Computed values

Within HSE06, Nb on Si's site in 4H-SiC (space group P63mc) (4H polytype, charge 0, spin 1/2, on the quasi-cubic site of Si, about C1 symmetry, nucleus: Si with 4 C at 1.86 to 1.90 Å, 3.22 Å from the atom with the most spin) (remark: not fully relaxed) is found to have a spin density integrated over the atom's Voronoi cell of 0.013 electrons, an atomic s spin population ρs (PAW sphere) of 0.004 electrons, a local p-channel spin population (PAW-sphere projection) of 0.004 electrons and a d-projected spin magnetization within the atom's PAW sphere of 0.001 electrons.
Within PBEsol on HSE06 geometries, a defect pair of hafnium at the aluminum position and titanium at the aluminum position (Hf_Al–Ti_Al) in AlN (charge +1, spin 1/2, about Cs symmetry, nucleus: Ti with 4 N at 1.94 to 2.08 Å, part of the defect and with the most spin) is found to have a spin density integrated over the atom's Voronoi cell of 0.702 electrons.
Within HSE06, a defect pair of germanium at the lanthanum position and an oxygen vacancy (Ge_La–V_O) in hexagonal La₂O₃ (space group P3̄m1) (charge 0, spin 1/2, on the O site with 4 La at a mean 2.39 Å, about Cs symmetry, nucleus: La with 6 O at 2.36 to 2.56 Å, 3.97 Å from the atom with the most spin, mean of 2 alike) (remark: this charge is never the stable one) is found to have a spin density integrated over the atom's Voronoi cell of 0.032 electrons, an atomic s spin population ρs (PAW sphere) of 0.001 electrons, a local p-channel spin population (PAW-sphere projection) of 0.002 electrons, a d-projected spin magnetization within the atom's PAW sphere of 0.006 electrons and an atomic f spin population ρf (PAW sphere) of 0.001 electrons.
A defect pair of niobium at the zirconium position and a hydrogen interstitial (Nb_Zr–Hᵢ) in monoclinic ZrO₂ (charge -1, spin 1/2, about C1 symmetry, nucleus: Nb with 1 H at 1.77 Å and 7 O at 2.08 to 2.34 Å, part of the defect and with the most spin) was studied in HSE06, where its spin density integrated over the atom's Voronoi cell equals 0.787 electrons, its atomic s spin population ρs (PAW sphere) equals 0.005 electrons, its local p-channel spin population (PAW-sphere projection) equals 0.006 electrons and its d-projected spin magnetization within the atom's PAW sphere equals 0.774 electrons.